{"formula": "tetragonal Si5Sn", "sg": "I-4m2", "xc": "vdW-DF3-opt2", "remark": "without LO-TO splitting", "top zone-centre optical mode [cm-1]": 471}